Computed values

We ran r2SCANh on rhombohedral thallium strontium tantalum oxide TlSr$_{2}$TaO$_{6}$ (R$\bar{3}$) and found that its computed E$_{g}$^dir is 4.16 eV, its volumetric mass density is 7.83 g/cc and its energy relative to competing phases is 13 meV atom⁻¹.
We ran r2SCAN+D4 on AsBr3Cl2 (P63/mmc) and found that its net magnetization is 0.00 μB per atom.